Calculations on tetragonal CaTiO3 (space group I4/mcm) (+2% biaxial strain in the (001) plane) with rigid-ion Morse (force field) yield an energy relative to the unstrained cell of 7.352 meV/atom and a mean in-plane stress, positive in tension of 5.063 GPa. With PBE, we obtain for Ti3MoSi3Ge (space group Pm) (+2% biaxial strain in the (001) plane) a density of states within about 0.2 eV of the Fermi level of 0.595 states/eV per atom.